Computed values

4H-CSi, Cl(C)–Sc(Si) complex, 4H polytype, charge -1, spin 1/2, on the hexagonal site of C and the quasi-cubic site of Si, about C1 symmetry, nucleus: Si with 3 C at 1.83 to 1.84 Å, 1 Cl at 2.38 Å and 3 Si at 2.63 to 2.64 Å, with the most spin / HSE06 / net spin on the atom (in its Voronoi cell) 0.308 electrons / net s spin on the atom (in its PAW sphere) 0.013 electrons / net p spin on the atom (in its PAW sphere) 0.129 electrons / net d spin on the atom (in its PAW sphere) 0.015 electrons